{"formula": "N dangling bond (backed by two Si) near the interface of Si3N4 on the polar faces of Al0.25Ga0.75N", "case": "2.8 Å into a-Si3N4 from interface 1, where Si3N4 meets the metal-polar (0001) face of Al0.25Ga0.75N", "xc": "DFT-r2SCAN", "remark": "one site in one model; the same calculation in HSE06 missed its lab check", "0/-1 CTL relative to the Al0.25Ga0.75N VBM [eV]": 1.01}